compound  space group  method  V/N [A^3/atom]
NiAgF3  R-3  DFT (r2SCAN)  13.4
PbRbF3  P213  DFT (r2SCAN)  22.4
RbPt2S3  R-3m  DFT (r2SCAN)  24.4
Fe2AgO4  P-1  DFT (r2SCAN)  13.2
WLiNaO4  I212121  DFT (r2SCAN)  13.1
GaNi2Mn3  Pmmm  DFT (r2SCAN)  13.0
VMn3O6  C2  r2SCAN+U  11.3
PaPb2O4Cl  P4/mmm  r2SCAN+rVV10  16.9